DFT results

crystal	symmetry	method	result
monoclinic Cu₂Se	#12	r2SCAN+rVV10	real permittivity ε′ at 633 nm 6.8; ε″(633 nm) 15
monoclinic Pu(TeO₃)₂	#14	r2SCAN	density of states effective mass for electrons 15 m_0; 300 K effective density of conduction-band states NC 1.4e+21 cm^-3; energy separation to the next conduction band of the same spin 0.00 eV; energy separation to the opposite-spin conduction band minimum 0.99 eV; effective mass of holes 5.2 m_0; density-of-states mass md* for holes 7.2 m_0
monoclinic Bi₂NiCrO₆	#14	r2SCAN+U	magnetization M 0.40 Bohr magnetons per atom
triclinic C₁₂H₁₂N₆O₄	#2	r2SCAN+rVV10	pressure derivative of the band gap -56.3 meV/GPa; calculated volume deformation potential of the band gap aV 0.72 eV; calculated dE_g^dir/d ln V 0.99 eV; modulus of hydrostatic compression 12.9 GPa